Mo on a lattice site in Si (defect conc. 1E20/cm³, zero charge, 2 unpaired e⁻, temp. 300 K, relaxation-time approx.) was studied in PBEsol (partly with r2SCAN force constants) + T-matrix and Boltzmann transport (remark: the same calculation in r2SCAN missed its lab check; leaves out scattering by the defect's spin or reorientation; from a small supercell, whose images affect the defect strongly), where its upper cutoff frequency for 50% of the cumulative phonon thermal conductivity equals 1.4 THz and its phonon MFP at 50% thermal conductivity accumulation equals 1000 nm.

Within PBEsol (partly with r2SCAN force constants) + T-matrix and Boltzmann transport, a Sb-on-As substitution in AlAs (neutral defects, 1 × 10²⁰ cm⁻³, 300 K, RTA) (remark: the same calculation in r2SCAN missed its lab check) is found to have an upper cutoff frequency for 50% of the cumulative phonon thermal conductivity of 1.6 THz and a phonon MFP at 50% thermal conductivity accumulation of 300 nm.

Within PBEsol (partly with r2SCAN force constants) + T-matrix and Boltzmann transport, a Ta-on-In substitution in InP (defects of charge +2 at 1×10²⁰ cm⁻³, 300 K, single-mode relaxation time approximation, no scattering by free electrons or holes) (remark: the same calculation in r2SCAN missed its lab check on dopants that give free carriers; the defect's scattering is probably a little low; from a small supercell, whose images affect the defect strongly) is found to have an upper cutoff frequency for 50% of the cumulative phonon thermal conductivity of 0.96 THz and a phonon MFP at 50% thermal conductivity accumulation of 430 nm.

Within HSE06 (partly with r2SCAN force constants) + T-matrix and Boltzmann transport, an As-on-Si substitution in beta-Si3N4 (RTA at 300 K, 1×10²⁰ cm⁻³ defects in the -1 charge state, As displaced on relaxation into an interstitial–vacancy-like pair, without phonon–carrier scattering) (remark: the same calculation in r2SCAN missed its lab check on dopants that give free carriers; the defect's scattering is probably a little low; may not be converged in the phonon mesh; this method makes the pure crystal's conductivity far too high) is found to have an upper cutoff frequency for 50% of the cumulative phonon thermal conductivity of 2.7 THz and a phonon MFP at 50% thermal conductivity accumulation of 370 nm.

Within r2SCAN + T-matrix and Boltzmann transport, a vanadium-on-Si substitution in 4H-SiC [#186] (4H polytype, quasi-cubic (k) Si site, charge -1, 2 unpaired electrons, no free-carrier scattering, 1e20 defects/cm³, 300 K, relaxation-time approximation) (remark: this method missed its lab check on dopants that give free carriers; the defect's scattering is probably a little low; leaves out scattering by the defect's spin or reorientation) is found to have an upper cutoff frequency for 50% of the cumulative phonon thermal conductivity of 2.7 THz and a phonon MFP at 50% thermal conductivity accumulation of 1300 nm.

Within HSE06 (partly with r2SCAN force constants) + T-matrix and Boltzmann transport, interstitial B in C [Fd-3m] (neutral, 1 unpaired electron, 1e20 defects/cm³, 300 K, relaxation-time approximation) (remark: the same calculation in r2SCAN missed its lab check; leaves out scattering by the defect's spin or reorientation; from a small supercell, whose images affect the defect strongly) is found to have an upper cutoff frequency for 50% of the cumulative phonon thermal conductivity of 4.9 THz and a phonon MFP at 50% thermal conductivity accumulation of 2400 nm.

Within PBEsol (partly with r2SCAN force constants) + T-matrix and Boltzmann transport, interstitial H in α-Ga2O3 [R-3c] (charge +1, no free-carrier scattering, 1e20 defects/cm³, 300 K, relaxation-time approximation) (remark: the same calculation in r2SCAN missed its lab check on dopants that give free carriers; the defect's scattering is probably a little low) is found to have an upper cutoff frequency for 50% of the cumulative phonon thermal conductivity of 2.4 THz and a phonon MFP at 50% thermal conductivity accumulation of 63 nm.

Si on N's site in BN [F-43m] (charge -1, no free-carrier scattering, 1e20 defects/cm³, 300 K, relaxation-time approximation) was studied in r2SCAN + T-matrix and Boltzmann transport (remark: this method missed its lab check on dopants that give free carriers; the defect's scattering is probably a little low), where its upper cutoff frequency for 50% of the cumulative phonon thermal conductivity equals 7.3 THz and its phonon MFP at 50% thermal conductivity accumulation equals 420 nm.

Within PBEsol (partly with r2SCAN force constants) + T-matrix and Boltzmann transport, Sr on Al's site in wurtzite AlN [P63mc] (charge -1, no free-carrier scattering, 1e20 defects/cm³, 300 K, relaxation-time approximation) (remark: the same calculation in r2SCAN missed its lab check on dopants that give free carriers; the defect's scattering is probably a little low) is found to have an upper cutoff frequency for 50% of the cumulative phonon thermal conductivity of 6.1 THz and a phonon MFP at 50% thermal conductivity accumulation of 50 nm.

Within HSE06 (partly with r2SCAN force constants) + T-matrix and Boltzmann transport, interstitial N in α-Al2O3 [R-3c] (charge -3, no free-carrier scattering, 1e20 defects/cm³, 300 K, relaxation-time approximation) (remark: the same calculation in r2SCAN missed its lab check on dopants that give free carriers; the defect's scattering is probably a little low) is found to have an upper cutoff frequency for 50% of the cumulative phonon thermal conductivity of 3.8 THz and a phonon MFP at 50% thermal conductivity accumulation of 69 nm.

Interstitial Cu in zinc-blende BP [F-43m] (charge +1, no free-carrier scattering, 1e20 defects/cm³, 300 K, relaxation-time approximation) was studied in PBEsol (partly with r2SCAN force constants) + T-matrix and Boltzmann transport (remark: the same calculation in r2SCAN missed its lab check on dopants that give free carriers), where its upper cutoff frequency for 50% of the cumulative phonon thermal conductivity equals 5.9 THz and its phonon MFP at 50% thermal conductivity accumulation equals 120 nm.

Within HSE06 (partly with r2SCAN force constants) + T-matrix and Boltzmann transport, Zr on a lattice site in Ge (1 x 10^20 uncharged defects per cm³ at 300 K, zirconium relaxed away from the ideal site, within the RTA) (remark: the same calculation in r2SCAN missed its lab check; from a small supercell, whose images affect the defect strongly) is found to have an upper cutoff frequency for 50% of the cumulative phonon thermal conductivity of 0.86 THz and a phonon MFP at 50% thermal conductivity accumulation of 1100 nm.

Within r2SCAN + T-matrix and Boltzmann transport, Li on In's site in bixbyite In2O3 [Ia-3] (C2-symmetric In site, charge -2, no free-carrier scattering, 1e20 defects/cm³, 300 K, relaxation-time approximation) (remark: this method missed its lab check on dopants that give free carriers; the defect's scattering is probably a little low; the change in the bonds probably reaches beyond the atoms calculated; rough, as an atom is too loosely held to be harmonic) is found to have an upper cutoff frequency for 50% of the cumulative phonon thermal conductivity of 1.3 THz and a phonon MFP at 50% thermal conductivity accumulation of 130 nm.

Within r2SCAN + T-matrix and Boltzmann transport, a Mo-on-Ga substitution in GaP (defects of charge -1 at 1×10²⁰ cm⁻³, 300 K, single-mode relaxation time approximation, no scattering by free electrons or holes) (remark: this method missed its lab check on dopants that give free carriers; the defect's scattering is probably a little low) is found to have an upper cutoff frequency for 50% of the cumulative phonon thermal conductivity of 1.9 THz and a phonon MFP at 50% thermal conductivity accumulation of 760 nm.

Within HSE06 (partly with r2SCAN force constants) + T-matrix and Boltzmann transport, a P-on-Mg substitution in MgO (defects of charge +1 at 1×10²⁰ cm⁻³, 300 K, single-mode relaxation time approximation, no scattering by free electrons or holes) (remark: the same calculation in r2SCAN missed its lab check on dopants that give free carriers; the defect's scattering is probably a little low) is found to have an upper cutoff frequency for 50% of the cumulative phonon thermal conductivity of 5.0 THz and a phonon MFP at 50% thermal conductivity accumulation of 33 nm.

Within PBEsol (partly with r2SCAN force constants) + T-matrix and Boltzmann transport, a Ge-on-Be substitution in bromellite (BeO) (defects of charge +2 at 1×10²⁰ cm⁻³, 300 K, single-mode relaxation time approximation, no scattering by free electrons or holes) (remark: the same calculation in r2SCAN missed its lab check on dopants that give free carriers; the defect's scattering is probably a little low) is found to have an upper cutoff frequency for 50% of the cumulative phonon thermal conductivity of 9.7 THz and a phonon MFP at 50% thermal conductivity accumulation of 41 nm.

Within r2SCAN + T-matrix and Boltzmann transport, interstitial Li in GaN (defects of charge +1 at 1×10²⁰ cm⁻³, 300 K, single-mode relaxation time approximation, no scattering by free electrons or holes) (remark: this method missed its lab check on dopants that give free carriers; the defect's scattering is probably a little low) is found to have an upper cutoff frequency for 50% of the cumulative phonon thermal conductivity of 2.4 THz and a phonon MFP at 50% thermal conductivity accumulation of 790 nm.

The Zn vacancy in rhombohedral ZnInGaO4 [#160] (ordered model, q = -2, n_def = 1×10²⁰ cm⁻³, T = 300 K, BTE-RTA without phonon-carrier scattering) was studied in r2SCAN + T-matrix and Boltzmann transport (remark: this method missed its lab check on dopants that give free carriers; the defect's scattering is probably a little low; the real, disordered material conducts heat much less well; a lower structure may have been missed; this charge state may not be the stable one), where its upper cutoff frequency for 50% of the cumulative phonon thermal conductivity equals 1.3 THz and its phonon MFP at 50% thermal conductivity accumulation equals 250 nm.

Within r2SCAN + T-matrix and Boltzmann transport, interstitial Mg in GaAs (defects of charge +2 at 1×10²⁰ cm⁻³, 300 K, single-mode relaxation time approximation, no scattering by free electrons or holes) (remark: this method missed its lab check on dopants that give free carriers; the defect's scattering is probably a little low) is found to have an upper cutoff frequency for 50% of the cumulative phonon thermal conductivity of 1.5 THz and a phonon MFP at 50% thermal conductivity accumulation of 310 nm.

Within r2SCAN + T-matrix and Boltzmann transport, a Si-on-B substitution in zinc-blende BAs (defects of charge +1 at 1×10²⁰ cm⁻³, 300 K, single-mode relaxation time approximation, no scattering by free electrons or holes) (remark: this method missed its lab check on dopants that give free carriers) is found to have an upper cutoff frequency for 50% of the cumulative phonon thermal conductivity of 4.4 THz and a phonon MFP at 50% thermal conductivity accumulation of 360 nm.

Within r2SCAN + T-matrix and Boltzmann transport, a H-on-P substitution in zinc-blende AlP [#216] (q = +2, H relaxed off-site, no electron–phonon scattering, defect density 1e20 cm⁻³, T = 300 K, relaxation time approximation) (remark: this method missed its lab check on dopants that give free carriers; the defect's scattering is probably a little low) is found to have an upper cutoff frequency for 50% of the cumulative phonon thermal conductivity of 2.1 THz and a phonon MFP at 50% thermal conductivity accumulation of 260 nm.

A Be-on-Ge substitution in zinc-blende Ge0.5Si0.5 (ordered model, q = -2, n_def = 1×10²⁰ cm⁻³, T = 300 K, BTE-RTA without phonon-carrier scattering) was studied in r2SCAN + T-matrix and Boltzmann transport (remark: this method missed its lab check on dopants that give free carriers; the real, disordered material conducts heat much less well), where its upper cutoff frequency for 50% of the cumulative phonon thermal conductivity equals 1.8 THz and its phonon MFP at 50% thermal conductivity accumulation equals 790 nm.

Within HSE06 (partly with r2SCAN force constants) + T-matrix and Boltzmann transport, a Si-on-As substitution in InAs (defects of charge -1 at 1×10²⁰ cm⁻³, 300 K, single-mode relaxation time approximation, no scattering by free electrons or holes) (remark: the same calculation in r2SCAN missed its lab check on dopants that give free carriers; the defect's scattering is probably a little low) is found to have an upper cutoff frequency for 50% of the cumulative phonon thermal conductivity of 1.1 THz and a phonon MFP at 50% thermal conductivity accumulation of 450 nm.

Interstitial H in monoclinic ZrO2 [#14] (defects of charge +1 at 1×10²⁰ cm⁻³, 300 K, single-mode relaxation time approximation, no scattering by free electrons or holes) was studied in HSE06 (partly with r2SCAN force constants) + T-matrix and Boltzmann transport (remark: the same calculation in r2SCAN missed its lab check on dopants that give free carriers; the defect's scattering is probably a little low; the host's anharmonic force constants fit less well than usual), where its upper cutoff frequency for 50% of the cumulative phonon thermal conductivity equals 2.8 THz and its phonon MFP at 50% thermal conductivity accumulation equals 31 nm.

Within HSE06 (partly with r2SCAN force constants) + T-matrix and Boltzmann transport, a C-on-Ga substitution in GaSb (defects of charge +1 at 1×10²⁰ cm⁻³, 300 K, single-mode relaxation time approximation, no scattering by free electrons or holes) (remark: the same calculation in r2SCAN missed its lab check on dopants that give free carriers; the defect's scattering is probably a little low) is found to have an upper cutoff frequency for 50% of the cumulative phonon thermal conductivity of 1.1 THz and a phonon MFP at 50% thermal conductivity accumulation of 670 nm.

Within r2SCAN + T-matrix and Boltzmann transport, interstitial O in AlSb (defects of charge -2 at 1×10²⁰ cm⁻³, 300 K, single-mode relaxation time approximation, no scattering by free electrons or holes) (remark: this method missed its lab check on dopants that give free carriers; the defect's scattering is probably a little low) is found to have an upper cutoff frequency for 50% of the cumulative phonon thermal conductivity of 0.92 THz and a phonon MFP at 50% thermal conductivity accumulation of 550 nm.

Within PBEsol (partly with r2SCAN force constants) + T-matrix and Boltzmann transport, interstitial Cu in ZnO (defects of charge +1 at 1×10²⁰ cm⁻³, 300 K, single-mode relaxation time approximation, no scattering by free electrons or holes) (remark: the same calculation in r2SCAN missed its lab check on dopants that give free carriers; the defect's scattering is probably a little low) is found to have an upper cutoff frequency for 50% of the cumulative phonon thermal conductivity of 2.1 THz and a phonon MFP at 50% thermal conductivity accumulation of 55 nm.